{"formula": "monoclinic indium gallium zinc oxide (InGaZnO4)", "sg": "P2/m", "case": "Co dopant on a Ga site (CoGa), Ga and Zn ordered in rows, charge -1, spin 3/2, about Cs symmetry, nucleus: In with 6 O at 2.15 to 2.22 Å, 3.6 Å from the atom with the most spin, mean of 2 alike", "xc": "DD-PBE0 on HSE06 geometries", "quadrupole coupling eQVzz/h of ¹¹⁵In [MHz]": 159, "net spin on the atom (in its Voronoi cell) [electrons]": 0.001}
{"formula": "a-In–Ga–Zn–O with cation ratio In:Ga:Zn = 3:1:2", "case": "O atom (bonded to 2 In and 1 Zn; to 3 In and 1 Zn without the defect; 3.29 Å from the defect) at an O vacancy (charge 0; the missing O was bonded to 4 In; nearest metals In at 2.0 Å, In at 2.1 Å, In at 2.2 Å, In at 2.6 Å and Ga at 3.5 Å)", "xc": "r²SCAN", "remark": "not checked against measurements; a learned potential made the glass; includes a lasting rearrangement of the glass; with the core hole its sign may differ", "initial-state O 1s binding-energy shift (relative to its element's mean in the defect-free film) [eV]": -0.41, "initial-state O 1s binding-energy shift (relative to the same atom without the defect) [eV]": -0.03}
{"formula": "TiN(111), with a full layer of NH in the places of the next N", "case": "surface N atom (bonded to 3 Ti, and to Ti of the adsorbate; level with the adsorbate-free surface's top heavy atom) beside the adsorbed product of the step N-H* + TiI4 → N-TiI3* + HI, coverage 1.08 per nm²", "xc": "r2SCAN on r2SCAN+rVV10 geometries", "remark": "an idealized termination; the product may have lower forms", "Bader charge of N (ground state) [e]": -1.49, "Bader charge of N (with the core hole, counting its charge) [e]": -1.32}
{"formula": "reaction TiCpCl2* → TiCpCl* + Cl* on Si/Ti-terminated C54-TiSi2(131) (axes a < b < c)", "xc": "r2SCAN+rVV10//rev-vdW-DF2", "remark": "this method puts whole depositions too far uphill", "reaction energy (each species adsorbed separately) [eV]": -0.20}